First-principles data

crystal & case & theory & QTAIM atomic charge of Cd in the ground state [e] \\
\hline
GaN (gallium mononitride) & $\mathrm{Cd_{Ga}}$–$\mathrm{Ga_{i}}$ pair, charge +2, atom: Cd with 5 N at 2.05 to 2.43 Å and 5 Ga at 2.40 to 2.62 Å, part of the defect & r²SCAN & 0.95 \\